According to r²SCAN+rVV10, BiMg2O2(AsO4) (space group Cmcm, No. 63) has a magnetic moment of 0.0 μB per atom. According to r²SCAN, a (100)-oriented surface of barium tungsten nitride BaWN3 (space group P21/c, No. 14) has a surface energy of 1.1 J/m². According to r²SCAN+rVV10, intermetallic Na2Au3Bi5 (space group Ibam, No. 72) (remark: with spin-orbit coupling) has an energy above competing phases of 143 meV/atom. At the r²SCAN level, a (012)-oriented surface of barium strontium gold germanide BaSrAuGe3 (space group Fmmm, No. 69) shows a surface energy of 0.7 J/m². According to r²SCAN+rVV10, Sc4AuGa3 (space group Pm) (remark: the magnetic order is undecided) has a magnetic moment of 0.1 μB per atom. At the r²SCAN0 level, the barium cadmium hafnium oxide BaCdHf7O16 (space group R3, No. 146) shows a calculated band gap of 6.0 eV. According to r²SCAN, CaIrO3 (space group Pnma) (element: Ir) has a range of the isomer shifts of ¹⁹³Ir's sites of 0.00 mm/s. According to r²SCAN+rVV10, half-Heusler YbNiBi has a formation energy of -0.6 eV per atom. At the r²SCAN level, the barium zinc oxide BaZnO2 (space group P3121, No. 152) shows a calculated band gap of 2.9 eV. According to r²SCAN, with a core hole, Cu2Al2Te3Se (space group C2, No. 5) (element: Al) has a mean Al 2p3/2 binding energy with a core hole of 73.83 eV and a range of the Al 2p3/2 binding energies over the sites of 0.00 eV. At the HSEsol level, Mg7RuBe8Si16P32 (space group P1, No. 1) shows a density of 2.54 g/cm³ and an energy above competing phases of 98 meV/atom. According to r²SCAN, a (0001)-oriented surface of terbium copper telluride TbCu3Te3 (space group R-3, No. 148) has a surface energy of 0.2 J/m². According to r²SCAN+rVV10, Pr4OsAg (space group F-43m) (remark: with most of the surface rearranged) has a share of the equilibrium shape on {100} of 9.5 %. At the r²SCAN+rVV10 level, AuScS2 (space group R-3m) shows a density of 5.68 g/cm³ and a cohesive energy of 4.91 eV/atom. At the r²SCAN level, SiB6 (space group R-3m) shows a largest atomic moment of 0.09 μB, a magnetisation of 0.10 T and a size of the spin polarisation at Fermi level of 18 %. At the r²SCAN+rVV10 level, a (100)-oriented surface of β-GaO(OH) shows a semilocal ionisation energy of 7.50 eV and a semilocal electron affinity of 3.33 eV. At the HSE06+D3 level, the silver zinc gallium sulfide AgZn2GaS4 (space group I-42m, No. 121) shows a calculated least direct gap of 2.82 eV, a calculated band gap with spin-orbit coupling of 2.81 eV, a density of 4.53 g/cm³ and an energy above competing phases of 8 meV/atom. At the r²SCAN level, the (100) surface of BaPd5Si2 (space group Immm) shows a work function of 3.8 eV. At the G₀W₀@r²SCAN (with r²SCAN's spin-orbit coupling added) level, Mg5TeSe4 (space group I-4m2, No. 119) shows a calculated least direct gap by G0W0 with spin-orbit coupling of 3.66 eV and a calculated excess of the least direct gap over the band gap by G0W0 with spin-orbit coupling of 0.00 eV. According to r²SCAN, intermetallic CaScPd2 (space group Fm-3m, No. 225) has a bulk modulus of 88 GPa. According to the study of a defect (r²SCAN+rVV10, against HSE06's band edges), interstitial Al in CdZnSn2Sb4 (space group I-4) has a defect's formation energy in mid-gap, under the growth that favours it of 2.11 eV and an interstitial's formation energy in mid-gap, from its element of 1.69 eV. At the r²SCAN level, a (10-11)-oriented surface of titanium arsenide TiAs (space group P63/mmc, No. 194) shows a surface energy of 1.3 J/m². According to r²SCAN, η6-Cu5Sn4(110) (space group C2, No. 5) has a surface energy of 0.8 J/m². According to r²SCAN, the (001) surface of Mg8Hg16Cd7ZnS32 (space group I-42m) has a surface energy of 0.4 J/m². According to r²SCAN, a (131)-oriented surface of lanthanum nickel silicide LaNi4Si (space group Cmmm, No. 65) (treated as non-magnetic) has a work function of 3.7 eV. According to HSE, the scandium indium oxide Sc3InO6 (space group R-3, No. 148) has a calculated band gap of 5.7 eV. At the the study of a defect (r²SCAN+rVV10, against HSE06's band edges) level, the Mn interstitial (Mn_i) in stannite-type Cu2ZnSiTe4 shows a defect's formation energy in mid-gap, under the growth that favours it of 1.94 eV and an interstitial's formation energy in mid-gap, from its element of 0.94 eV. At the r²SCAN level, C14 FeBe2 shows a shear modulus of 157 GPa and a Young's modulus of 351 GPa. At the r²SCAN+rVV10 level, the mercury bismuth antimonide HgBiSb (space group C2/m, No. 12) shows an elongation of the equilibrium shape of 1.01, a flatness of the equilibrium shape of 1.025, a share of the equilibrium shape on its main form of face of 30 %, a mean surface energy of the equilibrium shape of 0.38 J/m², a formation energy of a 5 nm particle of 0.147 eV per atom and a sphericity of the equilibrium shape of 0.89. At the r²SCAN+rVV10 level, Zr4BN2 (space group C2/m, No. 12) shows a density of 6.51 g/cm³, an energy above competing phases of 67 meV/atom, a cohesive energy of 7.07 eV/atom and a states at Fermi level of 0.33 per eV per atom. According to r²SCAN, intermetallic Zr2Ni3(010) (space group Cmcm, No. 63) (treated as non-magnetic) has a surface energy of 1.6 J/m². According to r²SCAN, intermetallic Hf2Fe7(11-1) (space group C2/m, No. 12) has a surface energy of 2.5 J/m².